DFT results

monoclinic Sr₂Pd₃Ge₂ (C2/m, monoclinic) by r2SCAN => width of hyperbolic range 0.14 eV, mean interband ε2 from 800 to 2500 nm 28
orthorhombic La₈RhAl₂ (Immm, orthorhombic) by r2SCAN => width of hyperbolic range 0.00 eV, mean interband ε2 from 800 to 2500 nm 51
orthorhombic BaY₅Zn₆ (Cmmm, orthorhombic) by r2SCAN => width of hyperbolic range 0.00 eV, mean interband ε2 from 800 to 2500 nm 26
Ni3Pt2Al4 (C2/m) by r2SCAN => width of hyperbolic range 0.00 eV, mean interband ε2 from 800 to 2500 nm 30
orthorhombic Sr₃Mg₃Sn₈ (Immm, orthorhombic) by r2SCAN => width of hyperbolic range 0.00 eV, mean interband ε2 from 800 to 2500 nm 37
tetragonal HfTaNb₂ (P4/mmm, tetragonal) by r2SCAN => width of hyperbolic range 0.00 eV, mean interband ε2 from 800 to 2500 nm 33
orthorhombic ScPt₃In₂ (Cmmm, orthorhombic) by r2SCAN => width of hyperbolic range 0.00 eV, mean interband ε2 from 800 to 2500 nm 37
Zn3Al5 (P-1) by r2SCAN => width of hyperbolic range 0.00 eV, mean interband ε2 from 800 to 2500 nm 120
orthorhombic Ca₆Pt₅ (Immm, orthorhombic) by r2SCAN => width of hyperbolic range 0.00 eV, mean interband ε2 from 800 to 2500 nm 40
tetragonal Ca₄AgZn (P4/mmm, tetragonal) by r2SCAN => width of hyperbolic range 0.00 eV, mean interband ε2 from 800 to 2500 nm 20
orthorhombic HfTaCo (Ima2, orthorhombic) by r2SCAN => width of hyperbolic range 0.00 eV, mean interband ε2 from 800 to 2500 nm 58
tetragonal Mg₅Zn (P4/mmm, tetragonal) by r2SCAN => width of hyperbolic range 0.00 eV, mean interband ε2 from 800 to 2500 nm 58
MnRh4Ir (Cmmm) by r2SCAN => width of hyperbolic range 0.00 eV, mean interband ε2 from 800 to 2500 nm 91
orthorhombic Mg₆AuGa₅ (Cmmm, orthorhombic) by r2SCAN => width of hyperbolic range 0.00 eV, mean interband ε2 from 800 to 2500 nm 40
YSc2Ga2 (P4/mbm) by r2SCAN => width of hyperbolic range 0.00 eV, mean interband ε2 from 800 to 2500 nm 42
rhombohedral Y₅Hf₃N₈ (R-3m, rhombohedral) by r2SCAN => width of hyperbolic range 0.00 eV, mean interband ε2 from 800 to 2500 nm 2.0
Ca8Mg2Cu (C2/m) by r2SCAN => width of hyperbolic range 0.00 eV, mean interband ε2 from 800 to 2500 nm 26
Sr2PdPt4Sn3 (P-4m2) by r2SCAN => width of hyperbolic range 0.00 eV, mean interband ε2 from 800 to 2500 nm 30
orthorhombic Ni₈GaAs₂ (Immm, orthorhombic) by r2SCAN => width of hyperbolic range 0.00 eV, mean interband ε2 from 800 to 2500 nm 51
rhombohedral Ga₂Al₅ (R-3m, rhombohedral) by r2SCAN => width of hyperbolic range 0.00 eV, mean interband ε2 from 800 to 2500 nm 77
tetragonal Ca₄RhP (P4/mmm, tetragonal) by r2SCAN => width of hyperbolic range 0.11 eV, mean interband ε2 from 800 to 2500 nm 2.9
tetragonal CaYSi₄ (I-4m2, tetragonal) by r2SCAN => width of hyperbolic range 0.00 eV, mean interband ε2 from 800 to 2500 nm 29
tetragonal LaAgAsO (P4/nmm, tetragonal) by r2SCAN => width of hyperbolic range 0.39 eV, mean interband ε2 from 800 to 2500 nm 10
Ca2MgGeN (P4/mmm) by r2SCAN => width of hyperbolic range 0.57 eV, mean interband ε2 from 800 to 2500 nm 8.0